Computed values

## HCOOH adsorbed on Ir(100)
optB88-vdW//rev-vdW-DF2 results
remark: the same calculation in rev-vdW-DF2 missed its lab check on binding energies
harmonic free energy of adsorption at 10 Pa (200 °C): 0.33 eV
harmonic free energy of adsorption at 10 Pa (300 °C): 0.58 eV
harmonic free energy of adsorption at 10 Pa (400 °C): 0.82 eV

## AlBr on the Al-terminated (110) surface of D0₂₃ ZrAl3
rev-vdW-DF2 results
remark: this method missed its lab check on binding energies; some starts fell apart, so it may be short-lived
harmonic free energy of adsorption at 10 Pa (200 °C): -0.72 eV
harmonic free energy of adsorption at 10 Pa (300 °C): -0.48 eV
harmonic free energy of adsorption at 10 Pa (400 °C): -0.25 eV

## AlH(CH3)2 adsorbed on Al/Cu-terminated η2-CuAl (001) (b < c < a axis convention)
r²SCAN+rVV10//rev-vdW-DF2 results
remark: the same calculation in rev-vdW-DF2 missed its lab check on binding energies
harmonic free energy of adsorption at 10 Pa (200 °C): -0.63 eV
harmonic free energy of adsorption at 10 Pa (300 °C): -0.35 eV
harmonic free energy of adsorption at 10 Pa (400 °C): -0.08 eV

## Al(CH3)2F adsorbed on the Pt(111) surface
rev-vdW-DF2 results
remark: this method missed its lab check on binding energies; a bond is so stretched that an adsorbate may be little more than its pieces
harmonic free energy of adsorption at 10 Pa (200 °C): -0.92 eV
harmonic free energy of adsorption at 10 Pa (300 °C): -0.64 eV
harmonic free energy of adsorption at 10 Pa (400 °C): -0.36 eV

## SiH3N(C(CH3)(NCH(CH3)2))(CH(CH3)2) adsorbed on Ni/Si-terminated NiSi(010) (axes b < a < c)
r²SCAN+rVV10//rev-vdW-DF2 results
remark: the same calculation in rev-vdW-DF2 missed its lab check on binding energies; a lower, chelated state may have been missed
harmonic free energy of adsorption at 10 Pa (200 °C): -1.08 eV
harmonic free energy of adsorption at 10 Pa (300 °C): -0.73 eV
harmonic free energy of adsorption at 10 Pa (400 °C): -0.39 eV

## CH3CCH on the mixed aluminum/ruthenium-terminated RuAl (110) surface
optB88-vdW//rev-vdW-DF2 results
remark: the same calculation in rev-vdW-DF2 missed its lab check on binding energies
harmonic free energy of adsorption at 10 Pa (200 °C): -1.58 eV
harmonic free energy of adsorption at 10 Pa (300 °C): -1.31 eV
harmonic free energy of adsorption at 10 Pa (400 °C): -1.04 eV

## AlCpI2 adsorbed on Al-terminated Ni2Al3(10-11)
RPBE//rev-vdW-DF2 results
remark: the same calculation in rev-vdW-DF2 missed its lab check on binding energies; an adsorbate's ring lies on the surface, and has nearly left its metal; some starts fell apart, so it may be short-lived
harmonic free energy of adsorption at 10 Pa (200 °C): 0.14 eV
harmonic free energy of adsorption at 10 Pa (300 °C): 0.45 eV
harmonic free energy of adsorption at 10 Pa (400 °C): 0.76 eV

## Ni(Me-amd)2 adsorbed on Al-terminated NiAl(100), Me-amd: N,N'-dimethylacetamidinate
rev-vdW-DF2 results
remark: this method missed its lab check on binding energies; some starts fell apart, so it may be short-lived
harmonic free energy of adsorption at 10 Pa (200 °C): -4.43 eV
harmonic free energy of adsorption at 10 Pa (300 °C): -4.04 eV
harmonic free energy of adsorption at 10 Pa (400 °C): -3.65 eV

## cod adsorbed on Al/Cu-terminated θ-CuAl2(101), cod: 1,5-cyclooctadiene
r²SCAN+rVV10//rev-vdW-DF2 results
remark: the same calculation in rev-vdW-DF2 missed its lab check on binding energies
harmonic free energy of adsorption at 10 Pa (200 °C): 0.53 eV
harmonic free energy of adsorption at 10 Pa (300 °C): 0.78 eV
harmonic free energy of adsorption at 10 Pa (400 °C): 1.02 eV